Simulation summary

compound, system, functional, remark, result
"heavily titanium-doped ZnO (P63mc, 6.25% of the zinc replaced, 2.6×10²¹ dopant atoms/cm³)", "periodic array of neutral dopants, at the undoped r2SCAN lattice, site symmetry m, no spin-orbit coupling", LAK on r2SCAN geometries, "the same calculation in HSE06 missed its lab check; another form is close in energy, and other methods may prefer it", "optical band gap widening of the undoped host with the same number of electrons in the rigid-band model 1.965 eV; m*_e,opt of the undoped host in the RBA at matched carrier density 0.579 m₀; unscreened Drude plasma frequency of the pure host with equivalent rigid-band electron doping 2.51 eV"
"ZnO:Ce (P6_3mc, N_Ce = 8.8×10²⁰ cm⁻³, substitutional on 2.08% of the Zn sublattice)", "periodic array of neutral dopants, at the undoped r2SCAN lattice, site symmetry m, no spin-orbit coupling", LAK on r2SCAN geometries, "the same calculation in HSE06 missed its lab check; another form is close in energy, and other methods may prefer it; the relaxation didn't fully converge", "optical band gap widening of the undoped host with the same number of electrons in the rigid-band model 1.140 eV; m*_e,opt of the undoped host in the RBA at matched carrier density 0.438 m₀; unscreened Drude plasma frequency of the pure host with equivalent rigid-band electron doping 1.67 eV"
InSb (F-43m) with Be on 6.25% of the In sites (9.0×10²⁰ cm⁻³), "periodic array of neutral dopants, at the undoped r2SCAN+rVV10 lattice, no spin-orbit coupling", HSE06 on r2SCAN geometries, this method missed its lab check, increase in the optical absorption threshold energy 0.628 eV; hole conductivity effective mass 0.403 m₀; bare free-carrier plasmon energy 1.76 eV
bulk GaSb (F-43m) in which Zn substitutes for 6.25% of the Ga (N_Zn = 1.1×10²¹ cm⁻³), "periodic array of neutral dopants, at the undoped r2SCAN+rVV10 lattice, no spin-orbit coupling", TASK on r2SCAN geometries, the same calculation in HSE06 missed its lab check, increase in the optical absorption threshold energy 0.734 eV; hole conductivity effective mass 0.335 m₀; bare free-carrier plasmon energy 2.13 eV
γ-InSe (R3m) with Si on 2% of the In sites (3.4×10²⁰ cm⁻³), "bulk layered crystal, periodic array of neutral dopants, site beside 3 Se and 1 In (in its layer's lower half, along z), at the undoped r2SCAN+rVV10 lattice, site symmetry 3m, no spin-orbit coupling", TASK on r2SCAN+rVV10 geometries, "the same calculation in HSE06 missed its lab check; another form is close in energy, and other methods may prefer it; the sampled k-points may miss some valleys", increase in the absorption threshold energy on adding the same number of electrons to the undoped host in jellium 0.739 eV; optical mass m_opt with the donors replaced by host atoms and jellium at the same free-electron count 0.361 m₀; intraband plasma frequency of the pure host at equal electron doping with a homogeneous neutralizing background 1.14 eV
GaAlAs2 in the P-4m2 structure with 6.25% substitution of Ga by Mg (6.8×10²⁰ cm⁻³), "ordered alloy, periodic array of neutral dopants, at the undoped r2SCAN lattice, no spin-orbit coupling", r2SCAN meta-GGA, the same calculation in HSE06 missed its lab check, increase in the optical absorption threshold energy 0.316 eV; hole conductivity effective mass 0.509 m₀; bare free-carrier plasmon energy 1.36 eV
"GaN:Zr (P6_3mc, N_Zr = 6.1×10²⁰ cm⁻³, substitutional on 1.39% of the Ga sublattice)", "periodic array of neutral dopants, at the undoped r2SCAN lattice, no spin-orbit coupling", r2SCAN meta-GGA, the same calculation in HSE06 missed its lab check, "optical band gap widening of the undoped host with the same number of electrons in the rigid-band model 1.088 eV; m*_e,opt of the undoped host in the RBA at matched carrier density 0.370 m₀; unscreened Drude plasma frequency of the pure host with equivalent rigid-band electron doping 1.51 eV"
InAs (F-43m) with Hg on 6.25% of the In sites (1.1×10²¹ cm⁻³), "periodic array of neutral dopants, at the undoped r2SCAN+rVV10 lattice, no spin-orbit coupling", LAK on r2SCAN geometries, the same calculation in HSE06 missed its lab check, increase in the optical absorption threshold energy 0.360 eV; hole conductivity effective mass 0.508 m₀; bare free-carrier plasmon energy 1.74 eV
"Br:CdSe in the wurtzite (P6₃mc) structure at [Br] = 4.9×10²⁰ cm⁻³, i.e. 2.78% of the Se sites", "periodic array of neutral dopants, at the undoped r2SCAN+rVV10 lattice, no spin-orbit coupling", r2SCAN meta-GGA, the same calculation in HSE06 missed its lab check, "optical band gap widening of the undoped host with the same number of electrons in the rigid-band model 1.240 eV; m*_e,opt of the undoped host in the RBA at matched carrier density 0.333 m₀; unscreened Drude plasma frequency of the pure host with equivalent rigid-band electron doping 1.42 eV"
"heavily chlorine-doped GaN (P63mc, 2.78% of the nitrogen replaced, 1.2×10²¹ dopant atoms/cm³)", "periodic array of neutral dopants, at the undoped r2SCAN lattice, no spin-orbit coupling", TASK on r2SCAN geometries, the same calculation in HSE06 missed its lab check, "optical band gap widening of the undoped host with the same number of electrons in the rigid-band model 2.112 eV; m*_e,opt of the undoped host in the RBA at matched carrier density 0.574 m₀; unscreened Drude plasma frequency of the pure host with equivalent rigid-band electron doping 2.42 eV"
ZnTe (F-43m) with Al on 1.56% of the Zn sites (2.8×10²⁰ cm⁻³), "periodic array of neutral dopants, at the undoped r2SCAN+rVV10 lattice, no spin-orbit coupling", LAK on r2SCAN geometries, the same calculation in HSE06 missed its lab check, "optical band gap widening of the undoped host with the same number of electrons in the rigid-band model 0.435 eV; m*_e,opt of the undoped host in the RBA at matched carrier density 0.234 m₀; unscreened Drude plasma frequency of the pure host with equivalent rigid-band electron doping 1.28 eV"
"N-substituted ZnSe (F-43m, 3.12% N occupancy on the Se site, 6.9×10²⁰ cm⁻³)", "periodic array of neutral dopants, at the undoped r2SCAN lattice, no spin-orbit coupling", LAK on r2SCAN geometries, the same calculation in HSE06 missed its lab check, increase in the optical absorption threshold energy 0.085 eV; hole conductivity effective mass 0.757 m₀; bare free-carrier plasmon energy 1.12 eV
CdTe (F-43m) with Cl on 1.56% of the Te sites (2.3×10²⁰ cm⁻³), "periodic array of neutral dopants, at the undoped r2SCAN+rVV10 lattice, no spin-orbit coupling", r2SCAN meta-GGA, the same calculation in HSE06 missed its lab check, "optical band gap widening of the undoped host with the same number of electrons in the rigid-band model 0.850 eV; m*_e,opt of the undoped host in the RBA at matched carrier density 0.275 m₀; unscreened Drude plasma frequency of the pure host with equivalent rigid-band electron doping 1.06 eV"
InGaZnO4 (R3m) containing 1.4×10²¹ cm⁻³ of Lu_Zn defects (11.1% of Zn sites), "crystal with Ga and Zn in separate layers, periodic array of neutral dopants, at the undoped r2SCAN lattice, no spin-orbit coupling", TASK on r2SCAN geometries, the same calculation in HSE06 missed its lab check, "optical band gap widening of the undoped host with the same number of electrons in the rigid-band model 1.265 eV; m*_e,opt of the undoped host in the RBA at matched carrier density 0.476 m₀; unscreened Drude plasma frequency of the pure host with equivalent rigid-band electron doping 1.99 eV"
bulk ZnSe (F-43m) in which I substitutes for 6.25% of the Se (N_I = 1.4×10²¹ cm⁻³), "periodic array of neutral dopants, at the undoped r2SCAN lattice, no spin-orbit coupling", HSE06 on r2SCAN geometries, this method missed its lab check, "optical band gap widening of the undoped host with the same number of electrons in the rigid-band model 1.554 eV; m*_e,opt of the undoped host in the RBA at matched carrier density 0.396 m₀; unscreened Drude plasma frequency of the pure host with equivalent rigid-band electron doping 2.19 eV"
"Br:CdS in the wurtzite (P6₃mc) structure at [Br] = 5.5×10²⁰ cm⁻³, i.e. 2.78% of the S sites", "periodic array of neutral dopants, at the undoped r2SCAN+rVV10 lattice, no spin-orbit coupling", TASK on r2SCAN geometries, the same calculation in HSE06 missed its lab check, "optical band gap widening of the undoped host with the same number of electrons in the rigid-band model 0.967 eV; m*_e,opt of the undoped host in the RBA at matched carrier density 0.396 m₀; unscreened Drude plasma frequency of the pure host with equivalent rigid-band electron doping 1.39 eV"
bulk GaSb (F-43m) in which Be substitutes for 6.25% of the Ga (N_Be = 1.1×10²¹ cm⁻³), "periodic array of neutral dopants, at the undoped r2SCAN+rVV10 lattice, no spin-orbit coupling", TASK on r2SCAN geometries, the same calculation in HSE06 missed its lab check, "ΔE_BM (pristine host, rigid-band model, equal hole density) 0.732 eV; m_opt (pristine host, rigid-band model, equal hole density) 0.334 m₀; unscreened free-carrier plasma energy from rigid emptying of the undoped host's valence bands to the same hole concentration 2.13 eV"
bulk GaSb (F-43m) in which Ge substitutes for 6.25% of the Sb (N_Ge = 1.1×10²¹ cm⁻³), "periodic array of neutral dopants, at the undoped r2SCAN+rVV10 lattice, no spin-orbit coupling", TASK on r2SCAN geometries, the same calculation in HSE06 missed its lab check, "ΔE_BM (pristine host, rigid-band model, equal hole density) 0.732 eV; m_opt (pristine host, rigid-band model, equal hole density) 0.334 m₀; unscreened free-carrier plasma energy from rigid emptying of the undoped host's valence bands to the same hole concentration 2.13 eV"
GaAlAs2 in the P-4m2 structure with 3.12% substitution of As by C (6.8×10²⁰ cm⁻³), "ordered alloy, periodic array of neutral dopants, at the undoped r2SCAN lattice, no spin-orbit coupling", r2SCAN meta-GGA, the same calculation in HSE06 missed its lab check, increase in the optical absorption threshold energy 0.147 eV; hole conductivity effective mass 0.499 m₀; bare free-carrier plasmon energy 1.37 eV
c-Ge (Fd-3m) at a substitutional V doping level of 6.8×10²⁰ cm⁻³ (atomic fraction 1.56%), "periodic array of neutral dopants, at the undoped r2SCAN lattice, no spin-orbit coupling, conduction band edge taken at L", TASK on r2SCAN geometries, the same calculation in HSE06 missed its lab check, increase in the optical absorption threshold energy 0.651 eV; hole conductivity effective mass 0.345 m₀; bare free-carrier plasmon energy 1.65 eV
cubic ZnS (F-43m) containing 1.6×10²¹ cm⁻³ substitutional Br on S sites (6.25% site fraction), "periodic array of neutral dopants, at the undoped r2SCAN lattice, no spin-orbit coupling", TASK on r2SCAN geometries, the same calculation in HSE06 missed its lab check, "optical band gap widening of the undoped host with the same number of electrons in the rigid-band model 1.102 eV; m*_e,opt of the undoped host in the RBA at matched carrier density 0.498 m₀; unscreened Drude plasma frequency of the pure host with equivalent rigid-band electron doping 2.10 eV"
Zn2SnO4 (P4122) containing 7.7×10²⁰ cm⁻³ substitutional In on Zn sites (3.12% site fraction), "periodic array of neutral dopants, site beside 6 O, at the undoped r2SCAN lattice, site symmetry 2, no spin-orbit coupling", r2SCAN meta-GGA, "the same calculation in HSE06 missed its lab check; another form is close in energy, and other methods may prefer it", "optical band gap widening of the undoped host with the same number of electrons in the rigid-band model 0.963 eV; m*_e,opt of the undoped host in the RBA at matched carrier density 0.399 m₀; unscreened Drude plasma frequency of the pure host with equivalent rigid-band electron doping 1.63 eV"
"Li-substituted ZnTe (F-43m, 3.12% Li occupancy on the Zn site, 5.6×10²⁰ cm⁻³)", "periodic array of neutral dopants, at the undoped r2SCAN+rVV10 lattice, no spin-orbit coupling", r2SCAN meta-GGA, the same calculation in HSE06 missed its lab check, "ΔE_BM (pristine host, rigid-band model, equal hole density) 0.290 eV; m_opt (pristine host, rigid-band model, equal hole density) 0.522 m₀; unscreened free-carrier plasma energy from rigid emptying of the undoped host's valence bands to the same hole concentration 1.21 eV"
cubic ZnS (F-43m) with Al on 6.25% of the Zn sites (1.6×10²¹ cm⁻³), "periodic array of neutral dopants, at the undoped r2SCAN lattice, no spin-orbit coupling", TASK on r2SCAN geometries, the same calculation in HSE06 missed its lab check, "optical band gap widening of the undoped host with the same number of electrons in the rigid-band model 1.102 eV; m*_e,opt of the undoped host in the RBA at matched carrier density 0.498 m₀; unscreened Drude plasma frequency of the pure host with equivalent rigid-band electron doping 2.10 eV"
Fd-3m Ge_(1−x)Zn_x with x = 0.781% (3.4×10²⁰ substitutional Zn atoms per cm³), "periodic array of neutral dopants, at the undoped r2SCAN lattice, no spin-orbit coupling, conduction band edge taken at L", LAK on r2SCAN geometries, the same calculation in HSE06 missed its lab check, "ΔE_BM (pristine host, rigid-band model, equal hole density) 0.589 eV; m_opt (pristine host, rigid-band model, equal hole density) 0.296 m₀; unscreened free-carrier plasma energy from rigid emptying of the undoped host's valence bands to the same hole concentration 1.78 eV"
GaSb (F-43m) with Sn on 1.56% of the Ga sites (2.7×10²⁰ cm⁻³), "periodic array of neutral dopants, at the undoped r2SCAN+rVV10 lattice, no spin-orbit coupling", LAK on r2SCAN geometries, the same calculation in HSE06 missed its lab check; the sampled k-points may miss some valleys, increase in the absorption threshold energy on adding the same number of electrons to the undoped host in jellium 0.384 eV; optical mass m_opt with the donors replaced by host atoms and jellium at the same free-electron count 0.162 m₀; intraband plasma frequency of the pure host at equal electron doping with a homogeneous neutralizing background 1.53 eV
SnO2 (P42/mnm) doped on the Sn site at an atomic ratio As/(As + Sn) = 2.08% (5.7×10²⁰ cm⁻³), "periodic array of neutral dopants, at the undoped r2SCAN lattice, no spin-orbit coupling", TASK on r2SCAN geometries, the same calculation in HSE06 missed its lab check, "optical band gap widening of the undoped host with the same number of electrons in the rigid-band model 0.956 eV; m*_e,opt of the undoped host in the RBA at matched carrier density 0.358 m₀; unscreened Drude plasma frequency of the pure host with equivalent rigid-band electron doping 1.49 eV"
bulk GaSb (F-43m) in which Si substitutes for 6.25% of the Sb (N_Si = 1.1×10²¹ cm⁻³), "periodic array of neutral dopants, at the undoped r2SCAN+rVV10 lattice, no spin-orbit coupling", HSE06 on r2SCAN geometries, this method missed its lab check, "ΔE_BM (pristine host, rigid-band model, equal hole density) 0.694 eV; m_opt (pristine host, rigid-band model, equal hole density) 0.349 m₀; unscreened free-carrier plasma energy from rigid emptying of the undoped host's valence bands to the same hole concentration 2.08 eV"
"P-substituted CdTe (F-43m, 6.25% P occupancy on the Te site, 9.0×10²⁰ cm⁻³)", "periodic array of neutral dopants, at the undoped r2SCAN+rVV10 lattice, no spin-orbit coupling", HSE06 on r2SCAN geometries, this method missed its lab check, increase in the optical absorption threshold energy 0.305 eV; hole conductivity effective mass 0.618 m₀; bare free-carrier plasmon energy 1.42 eV
InSb (F-43m) with C on 6.25% of the Sb sites (9.0×10²⁰ cm⁻³), "periodic array of neutral dopants, at the undoped r2SCAN+rVV10 lattice, no spin-orbit coupling", TASK on r2SCAN geometries, the same calculation in HSE06 missed its lab check, increase in the optical absorption threshold energy 0.205 eV; hole conductivity effective mass 0.412 m₀; bare free-carrier plasmon energy 1.74 eV